* gaseous MoCl5(NHMe)⁻, doublet, anion of: pentachloro(methylamido)molybdenum: ωB97X-D3(BJ) Hirshfeld partial charge on molybdenum 0.63 e, algebraically smallest Hirshfeld charge of an individual chlorine atom -0.37 e, maximum Hirshfeld atomic charge q_max(Cl) -0.27 e, Hirshfeld charge on the methylamido ligand -0.11 e, net Hirshfeld spin population at the Mo site 0.90, minimum Hirshfeld atomic spin population ρ_s(Cl) 0.00
* gaseous MoO2MeCl⁻, doublet, anion of: chloro(methyl)dioxomolybdenum: ωB97X-D3(BJ) Hirshfeld partial charge on molybdenum 0.64 e, charge on each oxygen atom by Hirshfeld partitioning -0.49 e, q_Hirshfeld(CH₃) -0.28 e, Hirshfeld partial charge on chlorine -0.38 e, net Hirshfeld spin population at the Mo site 0.81, unpaired spin population on each oxygen from Hirshfeld analysis 0.03
* gaseous Mo(PMe3)⁺, sextet, cation of: (trimethylphosphine)molybdenum: ωB97X-D3(BJ) Hirshfeld partial charge on molybdenum 0.52 e, Hirshfeld charge on the trimethylphosphine ligand 0.48 e, net Hirshfeld spin population at the Mo site 4.82, Hirshfeld spin population of coordinated trimethylphosphine 0.18
* gaseous MoCl3(NEtMe)⁺, doublet, cation of: trichloro(ethylmethylamido)molybdenum: ωB97X-D3(BJ) Hirshfeld partial charge on molybdenum 0.76 e, algebraically smallest Hirshfeld charge of an individual chlorine atom -0.05 e, maximum Hirshfeld atomic charge q_max(Cl) -0.01 e, Hirshfeld fragment charge q(NEtMe) 0.35 e, net Hirshfeld spin population at the Mo site 0.83, minimum Hirshfeld atomic spin population ρ_s(Cl) 0.06
* gaseous MoO(Me-amd)2, name: bis(N,N'-dimethylacetamidinato)oxomolybdenum: ωB97X-D3(BJ) Hirshfeld partial charge on molybdenum 0.62 e, Hirshfeld partial charge on oxygen -0.39 e, Hirshfeld charge on each N,N'-dimethylacetamidinato ligand -0.12 e
* gaseous MoCp2(NH2)2, name: diamidobis(cyclopentadienyl)molybdenum: ωB97X-D3(BJ) Hirshfeld partial charge on molybdenum 0.57 e, Hirshfeld charge of each Cp ring -0.04 e, net charge of each amido ligand from Hirshfeld population analysis -0.25 e
* gaseous MoF3Cl3⁺, doublet, cation of: trichlorotrifluoromolybdenum: ωB97X-D3(BJ) Hirshfeld partial charge on molybdenum 1.00 e, algebraically smallest Hirshfeld charge of an individual fluorine atom -0.13 e, maximum Hirshfeld atomic charge q_max(F) -0.11 e, algebraically smallest Hirshfeld charge of an individual chlorine atom 0.10 e, maximum Hirshfeld atomic charge q_max(Cl) 0.13 e, net Hirshfeld spin population at the Mo site 0.00
* gaseous MoCl3⁻, quintet, anion of: molybdenum trichloride: ωB97X-D3(BJ) Hirshfeld partial charge on molybdenum 0.29 e, algebraically smallest Hirshfeld charge of an individual chlorine atom -0.44 e, maximum Hirshfeld atomic charge q_max(Cl) -0.40 e, net Hirshfeld spin population at the Mo site 3.57, minimum Hirshfeld atomic spin population ρ_s(Cl) 0.14, highest chlorine atomic spin population (Hirshfeld) 0.15
* gaseous MoFCl⁻, sextet, anion of: chlorofluoromolybdenum: ωB97X-D3(BJ) Hirshfeld partial charge on molybdenum 0.00 e, Hirshfeld partial charge on fluorine -0.47 e, Hirshfeld partial charge on chlorine -0.53 e, net Hirshfeld spin population at the Mo site 4.73, net Hirshfeld spin population at the F site 0.11, net Hirshfeld spin population at the Cl site 0.15
* gaseous MoS2⁻, quartet, anion of: molybdenum disulfide: ωB97X-D3(BJ) Hirshfeld partial charge on molybdenum 0.14 e, charge on each sulfur atom by Hirshfeld partitioning -0.57 e, net Hirshfeld spin population at the Mo site 3.01, unpaired spin population on each sulfur from Hirshfeld analysis 0.00
* gaseous MoO2Cl(OtBu)⁺, doublet, cation of: (tert-butoxo)chlorodioxomolybdenum: ωB97X-D3(BJ) Hirshfeld partial charge on molybdenum 1.00 e, stockholder (Hirshfeld) charge on each O atom attached solely to the central Mo -0.26 e, Hirshfeld partial charge on chlorine -0.07 e, sum of Hirshfeld atomic charges over the tert-butoxido ligand 0.59 e, net Hirshfeld spin population at the Mo site -0.01, Hirshfeld N_α − N_β for each terminal O on the central Mo 0.02
* gaseous Mo(NtBu)2(NMe2)⁺, singlet, cation of: bis(tert-butylimido)(dimethylamido)molybdenum: ωB97X-D3(BJ) Hirshfeld partial charge on molybdenum 0.93 e, Hirshfeld charge on each tert-butylimido ligand -0.02 e, Hirshfeld charge on the NMe2 ligand 0.10 e
* gaseous MoCpCl(CO)2⁻, doublet, anion of: dicarbonylchloro(cyclopentadienyl)molybdenum: ωB97X-D3(BJ) Hirshfeld partial charge on molybdenum 0.32 e, total Hirshfeld charge of the cyclopentadienyl group -0.31 e, Hirshfeld partial charge on chlorine -0.43 e, Hirshfeld partial charge on each coordinated CO -0.29 e, net Hirshfeld spin population at the Mo site 0.64, Hirshfeld spin population on the Cp ligand 0.10
* gaseous MoO(OEt)⁺, triplet, cation of: ethoxooxomolybdenum: ωB97X-D3(BJ) Hirshfeld partial charge on molybdenum 1.19 e, Hirshfeld charge on the terminal O atom bonded to the central Mo -0.23 e, Hirshfeld charge of the OEt ligand 0.05 e, net Hirshfeld spin population at the Mo site 1.91, Hirshfeld spin population of the monatomic O ligand on the central Mo -0.03, Hirshfeld spin population ρ_s(OEt) 0.11
* gaseous MoO2Cl2(AsH3), name: (arsine)dichlorodioxomolybdenum: ωB97X-D3(BJ) Hirshfeld partial charge on molybdenum 0.81 e, charge on each oxygen atom by Hirshfeld partitioning -0.30 e, charge on each chlorine atom by Hirshfeld partitioning -0.19 e, Hirshfeld charge on the arsine ligand 0.17 e
* gaseous Mo(C6H6)2, name: bis(benzene)molybdenum: ωB97X-D3(BJ) Hirshfeld partial charge on molybdenum 0.24 e, Hirshfeld charge on each benzene ligand -0.12 e
* gaseous Mo(C2Me2)(CO)4, name: (2-butyne)tetracarbonylmolybdenum: ωB97X-D3(BJ) Hirshfeld partial charge on molybdenum 0.28 e, Hirshfeld charge on the 2-butyne ligand -0.06 e, lowest Hirshfeld charge on any carbonyl ligand -0.09 e, Hirshfeld charge of the most positive CO ligand -0.02 e
* gaseous Mo(PF3), name: (trifluorophosphine)molybdenum: ωB97X-D3(BJ) (remark: a ground state's spin is unsure) Hirshfeld partial charge on molybdenum 0.18 e, Hirshfeld (stockholder) charge on the trifluorophosphane ligand -0.18 e, net Hirshfeld spin population at the Mo site 3.86, Hirshfeld spin population on the trifluorophosphine ligand 0.14
* gaseous MoCp(allyl)⁻, doublet, anion of: (allyl)(cyclopentadienyl)molybdenum: ωB97X-D3(BJ) (remark: a ground state's spin is unsure) Hirshfeld partial charge on molybdenum 0.28 e, total Hirshfeld charge of the cyclopentadienyl group -0.60 e, stockholder (Hirshfeld) charge of the coordinated allyl -0.68 e, net Hirshfeld spin population at the Mo site 0.83, Hirshfeld spin population on the Cp ligand 0.15, Hirshfeld spin population on the allyl ligand 0.02
* gaseous Mo(allyl)(CO)2⁻, singlet, anion of: (allyl)dicarbonylmolybdenum: ωB97X-D3(BJ) Hirshfeld partial charge on molybdenum 0.30 e, stockholder (Hirshfeld) charge of the coordinated allyl -0.52 e, lowest Hirshfeld charge on any carbonyl ligand -0.41 e, Hirshfeld charge of the most positive CO ligand -0.37 e
* gaseous Mo(iPr)Cl5⁻, doublet, anion of: pentachloro(isopropyl)molybdenum: ωB97X-D3(BJ) Hirshfeld partial charge on molybdenum 0.58 e, Hirshfeld charge on the isopropyl group -0.14 e, algebraically smallest Hirshfeld charge of an individual chlorine atom -0.31 e, maximum Hirshfeld atomic charge q_max(Cl) -0.24 e, net Hirshfeld spin population at the Mo site 0.84, Hirshfeld spin population on the isopropyl ligand -0.03
* gaseous MoSCl⁺, triplet, cation of: chlorosulfidomolybdenum: ωB97X-D3(BJ) Hirshfeld partial charge on molybdenum 0.92 e, Hirshfeld partial charge on sulfur 0.11 e, Hirshfeld partial charge on chlorine -0.03 e, net Hirshfeld spin population at the Mo site 2.13, net Hirshfeld spin population at the S site -0.24, net Hirshfeld spin population at the Cl site 0.12
* gaseous MoCl2Br3⁺, singlet, cation of: tribromodichloromolybdenum: ωB97X-D3(BJ) (remark: a ground state's spin is unsure) Hirshfeld partial charge on molybdenum 0.69 e, charge on each chlorine atom by Hirshfeld partitioning 0.00 e, algebraically smallest Hirshfeld charge of an individual bromine atom 0.07 e, maximum Hirshfeld atomic charge q_max(Br) 0.18 e
* gaseous MoO2(Me-amd), name: (N,N'-dimethylacetamidinato)dioxomolybdenum: ωB97X-D3(BJ) Hirshfeld partial charge on molybdenum 0.80 e, charge on each oxygen atom by Hirshfeld partitioning -0.42 e, Hirshfeld charge on the N,N'-dimethylacetamidinato ligand 0.04 e, net Hirshfeld spin population at the Mo site 0.84, unpaired spin population on each oxygen from Hirshfeld analysis 0.05, Hirshfeld spin population on the N,N'-dimethylacetamidinato ligand 0.07